First-principles data

| crystal | case | method | remark | result |
|---|---|---|---|---|
| otherwise H-covered Si(110) | reaction Si3H8(g) → Si2H5* + SiH3* (dissociative adsorption) at two top atoms that face each other across a trough (bare Si and bare Si), 1.25 nm² cell | transition-state theory on rev-vdW-DF2//r²SCAN+rVV10 | r2SCAN+rVV10 missed its lab check on barriers | log10 of the rate coefficient in s⁻¹ for crossing the barrier out of the adsorbed state at 400 °C 9.5; log10 of the rate coefficient in s⁻¹ for crossing the barrier out of the adsorbed state at 600 °C 10.3; log10 of the rate coefficient in s⁻¹ for crossing the barrier out of the adsorbed state at 800 °C 10.8; log10 of the rate coefficient in s⁻¹ for crossing the barrier out of the adsorbed state at 1000 °C 11.2 |
| 3C-silicon carbide | defect pair of a Si vacancy and a B-for-Si substitution, 3C polytype, charge -1, spin 1, about Cs symmetry, nucleus: C with 1 B at 1.66 Å and 2 Si at 1.88 Å, 3.58 Å from the atom with the most spin | r²SCAN on HSE06 geometries | the ground state is unsure; may be spin-contaminated; in a test radical the isotropic part was over 25% off the all-electron value | isotropic HFCC for ¹³C -48.0 MHz; anisotropic ¹³C HFC A_aniso (A∥ = A_iso + 2A_aniso) -21.1 MHz |
| amorphous SnO2 containing an H_i defect | 156-atom sample no. 3, Fermi level at the conduction band minimum, against ½H2 | HISS | a learned potential made the glass; the activation energy is too high, to judge by measurements on In-Ga-Zn oxides | combined formation (lowest) and long-range migration energy, E_f + Eb, in the +1 charge state -0.19 eV |
| single He atom on a pristine freestanding 1H-MoTe2 monolayer | - | r²SCAN+rVV10 | r2SCAN+rVV10 missed its lab check on the few such cases measured | energy of the penetration transition state with respect to the free gas 3.76 eV; physisorption binding energy Eb (negative for a bound state) -0.009 eV; energy at the minimum within the aperture relative to the separated gas and sheet 3.16 eV; through-plane migration barrier (physisorbed state → TS) 3.77 eV; overall permeation barrier measured from the well inside the opening 0.61 eV |